Computed values

When the point defect v$_{\mathrm{Si}}^{0}$ (site 1 of 6) in ordered Si$_{0.5}$Ge$_{0.5}$ in Cm (36-atom host supercell, Si-rich regime) is calculated with DFT-r2SCAN (remark: doubtful: it includes the strain energy of another functional's geometry), the defect formation energy is 3.6 eV.

We ran DFT-PBEsol on a neutral N vacancy in Ti2CN in R-3m (28-atom cell, from the pure elements) and found that its defect formation energy is 2.7 eV.

When a neutral Zn vacancy in rutile ZnF2 in P42/mnm (24-atom cell, F-rich) is calculated with r2SCAN+D3(BJ) (remark: doubtful: it includes the strain energy of another functional's geometry), the defect formation energy is 0.9 eV.

We ran rev-vdW-DF2 on the point defect Pb$_{\mathrm{Ba}}^{0}$ in Ba$_{2}$ZrPbO$_{6}$ in Fm$\bar{3}$m (40-atom host supercell, chemical potentials taken from the elemental phases) (remark: doubtful: it includes the strain energy of another functional's geometry) and found that its defect formation energy is 4.4 eV.